With HSE06 on r2SCAN geometries, we obtain for an O atom (bonded to 2 Ga and 2 Zn; to 1 Ga and 2 Zn without the defect; 2.94 Å from the defect) at an O vacancy holding two H (charge 0; as two H on metals; the missing O was bonded to 2 In and 1 Ga; nearest metals Ga at 1.7 Å, In at 2.0 Å, In at 2.4 Å, Ga at 3.3 Å and Zn at 3.8 Å) in a-InGaZnO<sub>4</sub> at a low density of 4.75 g/cm³ (remark: such values missed their lab check; a learned potential made the glass; the sign means little, as η is near 1) a quadrupole coupling C_Q of ¹⁷O of -3.02 MHz.